Formula & Symmetry & Functional & Remark & Bulk modulus [GPa] \\
\hline
Rb4S4SeTe & Cm & SevenNet-l3i5 (machine-learned potential) & - & 10 \\
Al3As2BP2 & Fmm2 & PET-OMat-S (machine-learned potential) & - & 87 \\
Ba3In4O9 & R3 & PBEsol & - & 116 \\
Hf3IrZr2 & R-3m & SevenNet-l3i5 (machine-learned potential) & - & 125 \\
AsCa2Mg2P3Sr2 & Cm & PET-OMat-S+D3(BJ) (machine-learned potential) & - & 48 \\
Ge3MoSiW & Cm & PBEsol & - & 195 \\
AuRh2Zr & P4/mmm & PBEsol & - & 220 \\
Fe3GeZr8 & P422 & PET-OMat-S (machine-learned potential) & doubtful: it relaxed to a cell whose proportions differ from the given one's by over 8% & 100 \\
CdMgO3Zn & Imm2 & PET-MAD-S 1.6 (machine-learned potential) & - & 124 \\
MoPdTi2 & Fm-3m & r²SCAN & - & 185 \\
Al2AsInPSb & C2 & revPBE0 & - & 65 \\
Rb2SiGeH6 & Pm & LDA & - & 17 \\